Calculated properties

At the optB88-vdW level, CF3 adsorbed on the clean C54 TiSi2(001) surface (not dissociated, surface concentration 0.64E14 cm-2) (remark: the thin slab distorts; the surface is metastable, as it has a lower form) shows a min. d(F–Ti), adsorbate F to surface Ti of 2.26 Å.
According to rev-vdW-DF2, HF on the clean TiN(111) surface, Ti-terminated (not dissociated, surface concentration 1.08E14 cm-2) (remark: at best metastable, as a reacted form is lower in r2SCAN+rVV10) has a min. d(F–Ti), adsorbate F to surface Ti of 2.19 Å.
According to r2SCAN+rVV10, CHF3 on pristine rutile-type TiO2(110) (not dissociated, surface concentration 0.87E14 cm-2) has a min. d(F–Ti), adsorbate F to surface Ti of 2.51 Å, a largest C-F bond length change, adsorbed minus free molecule of 0.027 Å and a largest C-H bond length change, adsorbed minus free molecule of -0.003 Å.
According to rev-vdW-DF2, SiClF on Si/Ti-terminated Ti5Si3(0001) (remark: the program warned about an electronic state) has a minimum bond length from adsorbed-species fluorine to surface titanium of 2.15 Å, a minimum bond length from adsorbed-species silicon to surface titanium of 2.42 Å, a minimum bond length from adsorbed-species chlorine to surface titanium of 2.52 Å, a F–Si bond distance in the adsorbate of 1.75 Å and a Si–Cl bond distance in the adsorbate of 2.21 Å.